Calculated properties

## Sc4RuAg [P4/mmm, No. 123]
r2SCAN meta-GGA results
magnetization M: 0.4 Bohr magnetons per atom